Computed values

Q: What does DLPNO-CCSD(T)/CBS//B3LYP-D4 plus ωB97M-V/SMD solvation give for Si–O bond cleavage in Si(OSiH$_3$)(OH)$_2$-OSiH$_3$ (a cluster model of SiO$_2$) by HF$_2$⁻ in aqueous solution (3 added explicit waters, c(etchant) = 1 mol/L, along the associative path) (remark: this method missed its lab check)?
A: The Gibbs energy barrier at 25 °C (largest rise from the reactants or any minimum reached first) is 58.6 kJ/mol and the log10 of the Eyring rate per bond in s⁻¹ (25 °C, 1 mol/L of etchant) is 2.5.

Task: estimate the PBE0-D3(BJ)/SMD//B3LYP-D4 result for the splitting of the germanium–hydrogen bond of Ge(SiH$_3$)F$_2$–H (a cluster mimicking SiGe) by solvent water (direct mechanism in pure water, no adduct, 3 extra explicit H2O, alternative to the lowest-energy path found) (remark: this method missed its lab check; ωB97M-V's barriers for Ge and SiGe are far above those from measured etch rates).
Answer: Gibbs energy barrier at 25 °C (largest rise from the reactants or any minimum reached first) 111.4 kJ/mol

Q: What does ωB97M-V/C-PCM//B3LYP-D4 give for HF-induced Si–C bond scission in SiF$_3$–CH$_3$ (low-k OSG cluster model) in water (6 added explicit waters, c(etchant) = 1 mol/L, associative path instead of the lowest path located) (remark: this method missed its lab check)?
A: The Gibbs energy barrier at 25 °C (largest rise from the reactants or any minimum reached first) is 153.3 kJ/mol.

Q: What does ωB97M-V/C-PCM//B3LYP-D4 give for OH⁻ attack on Si(GeH$_3$)$_2$(OH)–H (molecular model of SiGe) in water with rupture of the Si–H bond (3 added explicit waters, c(etchant) = 1 mol/L, along the associative path) (remark: this method missed its lab check)?
A: The Gibbs energy barrier at 25 °C (largest rise from the reactants or any minimum reached first) is 52.5 kJ/mol and the log10 of the Eyring rate per bond in s⁻¹ (25 °C, 1 mol/L of etchant) is 3.6.

Task: estimate the ωB97M-V/SMD//B3LYP-D4 result for the aqueous-phase peracetic acid oxidation of the Ge-Si bond in a GeHF$_2$-SiH$_3$ cluster representing SiGe (alternative path (not the lowest found) via multi-step oxidation, 3 extra explicit waters, 1 M etchant) (remark: this method missed its lab check; ωB97M-V's barriers for Ge and SiGe are far above those from measured etch rates).
Answer: Gibbs energy barrier at 25 °C (largest rise from the reactants or any minimum reached first) 83.8 kJ/mol

Q: What does r2SCAN-D4/SMD//B3LYP-D4 give for the aqueous cleavage of the Hf-N bond of Hf(OH)3-NHHf(OH)3 (a cluster model of the oxidised surface of a nitride of Hf) by H2O2 (keeping its O-O bond) (3 further explicit waters, etchant at 1 mol/L, a path on which the metal first binds the new group) (remark: this method missed its lab check; the metal has fewer neighbors than in many solids, so may react far more easily than its film; the metal may hold too few waters; ωB97M-V's barriers on metals are below measured ones; forms with a further bridge, which can be much lower, were left out)?
A: The Gibbs energy barrier at 25 °C (largest rise from the reactants or any minimum reached first) is 60.9 kJ/mol and the log10 of the Eyring rate per bond in s⁻¹ (25 °C, 1 mol/L of etchant) is 2.1.

Q: What does ωB97M-V/SMD//B3LYP-D4 give for the H$_3$O⁺-promoted hydrolysis of the Si–N bond of the Si3N4 model cluster Si(NHSiH$_3$)(NH$_2$)$_2$-NHSiH$_3$ in water (3 added explicit waters, c(etchant) = 1 mol/L, associative path instead of the lowest path located) (remark: this method missed its lab check; ωB97M-V's Si-N barriers are far below those from measured etch rates)?
A: The Gibbs energy barrier at 25 °C (largest rise from the reactants or any minimum reached first) is 79.0 kJ/mol.

Task: estimate the r2SCAN-D4/SMD//B3LYP-D4 result for Si–O bond cleavage in Si(OSiH$_3$)$_3$-OH (a cluster model of SiO$_2$) by aqueous F⁻ in the presence of NH$_4$⁺ (3 extra explicit H2O, [preassociated etchant] = 1 M, associative mechanism) (remark: this method missed its lab check).
Answer: Gibbs energy barrier at 25 °C (largest rise from the reactants or any minimum reached first) 66.1 kJ/mol and log10 of the Eyring rate per bond in s⁻¹ (25 °C, 1 mol/L of preassociated etchant) 1.2

Q: What does r2SCAN-D4/SMD//B3LYP-D4 give for Si–O bond cleavage in Si(OH)$_2$F-OSiH$_3$ (a cluster model of SiO$_2$) by HCl in aqueous solution (reactants plus 3 explicit H2O, preformed etchant complex conc. 1 M, direct non-adduct route) (remark: this method missed its lab check)?
A: The Gibbs energy barrier at 25 °C (largest rise from the reactants or any minimum reached first) is 92.6 kJ/mol and the log10 of the Eyring rate per bond in s⁻¹ (25 °C, 1 mol/L of preassociated etchant) is -3.4.

Task: estimate the PBE0-D3(BJ)/SMD//B3LYP-D4 result for the aqueous cleavage of the Hf-O bond of Hf(OH)3-OTi(OH)3 (a cluster model of doped or mixed HfO2) by H2O2 (keeping its O-O bond) (extra explicit waters: 3, etchant: 1 M, path: new group binds to the metal first) (remark: this method missed its lab check; the metal has fewer neighbors than in many solids, so may react far more easily than its film; the metal may hold too few waters; ωB97M-V's barriers on metals are below measured ones; forms with a further bridge, which can be much lower, were left out).
Answer: Gibbs energy barrier at 25 °C (largest rise from the reactants or any minimum reached first, even off the path) 63.3 kJ/mol and log10 of the Eyring rate per bond in s⁻¹ (25 °C, 1 mol/L of etchant) 1.7

Q: What does ωB97M-V/SMD//B3LYP-D4 give for the aqueous cleavage of the Sn-O bond of Sn(OH)3-OSn(OH)2CH3 (a cluster model of a tin-oxo resist) by OH⁻ (3 further explicit waters, etchant at 1 mol/L, hydrolysis) (remark: this method missed its lab check; the metal has fewer neighbors than in many solids, so may react far more easily than its film; the metal may hold too few waters; ωB97M-V's barriers on metals are below measured ones; forms with a further bridge, which can be much lower, were left out)?
A: The Gibbs energy barrier at 25 °C (largest rise from the reactants or any minimum reached first) is 27.4 kJ/mol and the log10 of the Eyring rate per bond in s⁻¹ (25 °C, 1 mol/L of etchant) is 8.0.

Task: estimate the ωB97M-V/C-PCM//B3LYP-D4 result for the attack of aqueous HCl that severs the Zn–O bond of Zn(OH)(H$_2$O)$_2$–OZn(OH)(H$_2$O)$_2$ (a molecular model of indium, gallium, zinc or tin oxides such as IGZO or ITO) (3 additional explicit water molecules, 1 M preassociated etchant, incoming ligand binds to the metal first) (remark: this method missed its lab check; the metal has fewer neighbors than in many solids, so may react far more easily than its film; the metal may hold too few waters; ωB97M-V's barriers on metals are below measured ones; forms with a further bridge, which can be much lower, were left out).
Answer: Gibbs energy barrier at 25 °C (largest rise from the reactants or any minimum reached first) 43.2 kJ/mol and log10 of the Eyring rate per bond in s⁻¹ (25 °C, 1 mol/L of preassociated etchant) 5.2